Computed values

According to r²SCAN+rVV10 with HSE06 band edges, tetragonal MgSiAs2(110) covered by TiSi2(001) [Fddd] (remark: this method failed a lab check: a barrier's change between two metals on one substrate) has an electron barrier of 0.637 eV and a hole barrier of 1.12 eV.
According to r²SCAN+rVV10 with HSE06 band edges, P6/mmm YSi2(11-20) on I-42d CuAlTe2(110), fit 2 (remark: this method failed a lab check: a barrier's change between two metals on one substrate) has an electron barrier of 1.41 eV and a hole barrier of 0.698 eV.